crystal & space group & case & functional & remark & result & experiment \\
\hline
orthorhombic (Pca2_1) Hf0.5Zr0.5O2(111) ferroelectric capacitor with Ru(0001) electrodes at zero bias & - & 6 cation planes thick, ordered alloy, hcp Ru strained to fit the film, abrupt single-domain model, polarization counted from cubic fluorite, with Y in place of all the outermost cations and 1/2 O removed for each outermost cation at its top interface, at the top electrode & r2SCAN+rVV10 & this method missed its lab check; includes any change in the interface's bonding & electron barrier change ΔΦ_n upon polarization switching (away from the electrode minus toward it) 0.48 eV; change in electron Schottky barrier height on polarization reversal, scaled to a thick film (P away from minus toward the electrode) 0.50 eV; effective screening length of the electrodes 0.069 Å & - \\
single hydrogen atom at an oxygen vacancy site in amorphous In-Ga-Zn oxide, cation ratio In:Ga:Zn = 2:1:1 & - & q = 0, d(H–Zn) = 1.68, 1.77 Å, d(H–In) = 2.44 Å, nearest H···O = 2.59 Å & DFT (r2SCAN) & a learned potential made the glass & net atomic charge of H from Bader analysis -0.47 e & - \\
NaPd3Si2 & Imm2 & r2SCAN-optimized geometry with lattice parameters c < a < b & LAK + Boltzmann transport with a constant mean free path & not checked against measurements & orbital MR (B ⊥ I, Bλ = 100 T nm, three-axis average) 1.8 %; orbital MR (B ⊥ I, Bλ = 1000 T nm, three-axis average) 58 %; longitudinal orbital magnetoresistance Δρ/ρ at Bℓ = 100 T nm, averaged over three axes 0.62 %; longitudinal orbital magnetoresistance Δρ/ρ at Bℓ = 1000 T nm, averaged over three axes 12 % & - \\
PtSi & Pnma & (201) surface, outer planes as cut: Si/Si/Pt/PtSi at depths of 0.0/0.3/0.6/0.9 Å, axes: 5.7 × 3.6 × 6.0 Å & r2SCAN+rVV10//rev-vdW-DF2 & not checked against measurements & work function 5.0 eV & PtSi (Pnma): work function = 4.97 eV \\
bare (110) face of tungsten & - & reaction [C5H4N]* + MoO2Cl2 → Cl* + [C5H4N]MoO2Cl* at a full inhibitor layer of pyridine (bound by pyridine → C5H4N* + ½ H2; 4.7 per nm²), less one molecule per cell,, 1.48 nm² slab cell, gas phase at 10 Pa & transition-state theory on rev-vdW-DF2//r2SCAN+rVV10 & not checked against measurements; from a constrained structure, not a true saddle; the product can fall back, so it assumes a further step that takes 1 s; with estimated vibrations & log10(net TOF / s⁻¹) at 250 °C, without competing reactions -0.4; log10(net TOF / s⁻¹) at 400 °C, without competing reactions -0.3; log10(net TOF / s⁻¹) at 550 °C, without competing reactions -1.0 & - \\
peroxo defect of charge +2 arising from hole self-trapping in noncrystalline In-Ga oxide (In:Ga molar ratio 1:1) & - & E_F at the conduction band minimum, pristine-film reference, on atoms within a few Å of an O site with states at the VBM (original first shell: 1 Ga at 1.88 Å, 2 In at 2.06 and 2.08 Å) & HISS & a learned potential made the glass; not checked against measurements, and a related check on crystals missed; one site in one model & defect formation energy E^f[X^q] for q = +2 4.45 eV & - \\
one N atom replacing one O atom in amorphous In-Ga-Zn oxide (In:Ga:Zn atomic ratio 1:4:1) & - & oxygen position formerly bound to gallium (1.91 Å), zinc (1.92 Å) and indium (2.44 Å) & DFT (r2SCAN) & a learned potential made the glass; not checked against measurements, and a related check on crystals missed; one site in one model & transition level (+/-) above E_v 1.12 eV & - \\
the fcc Cu(111) / Zr-terminated CrB-type ZrSi(010) junction & - & listed from the bottom up, matched at 15:6 surface cells, strained by up to 1.5%, close-packed rows parallel & RPBE & the same calculation in r2SCAN missed its lab check; an idealized interface & work of adhesion between lower Cu and upper ZrSi 1.94 J m⁻² & - \\
silver on the Si sublattice at the Σ11 (113)[1-10] symmetric tilt grain boundary in fluorite CoSi2 & - & 1.07 at/nm² of solute & DFT (PBEsol) & not checked against measurements & segregation energy at the most favorable site relative to the corresponding bulk CoSi2 site, negative if segregating -1.36 eV & - \\
bare, unpassivated (001) surface of the C54 polymorph of TiSi2 & - & surface Ti atom (bonded to 8 Si, and to C of the adsorbate; level with the adsorbate-free surface's top heavy atom) beside reacted GaEt3 (split into C4H10Ga (on Si and Ti) and C2H5 (on Si and Ti)), adsorbate coverage of 0.64 per nm² & PBEsol ΔSCF on r2SCAN+rVV10 geometries & its lab check passed, but had no case like this; the thin slab distorts; the surface is metastable, as it has a lower form; its calibration, in a metal, may not carry over; other products may be lower & titanium 2p3/2 electron binding energy below the Fermi level after calibration against a single experimental peak 453.73 eV & - \\
Al3Li & Pm-3m & V_Al–V_Li complex & DFT (r2SCAN) & this method missed its lab check on diffusion in compounds; its lowest form is 2 × Li vacancy plus Li on Al's site & effective defect formation energy in the stoichiometric compound at 300 °C 1.55 eV & - \\
amorphous Si3N4 with 4.3 NH2 and 4.3 NH per 100 Å² of surface & - & (1,3-cyclohexadiene)(p-cymene)ruthenium adsorbed on a full inhibitor layer of acetic acid (bound by AcOH + NH2* → C2H3O2* + NH3; 4.3 per nm²), less one molecule per cell,, 1.16 nm² slab cell, gas phase at 10 Pa & transition-state theory on HSE06-D3(BJ)//r2SCAN+rVV10 & not checked against measurements; one patch of a glass that a learned potential made; the slab has a lower form; with estimated vibrations & base-10 logarithm of the equilibrium fractional coverage of the intact adsorbate at 250 °C, without reactions -5.9 & - \\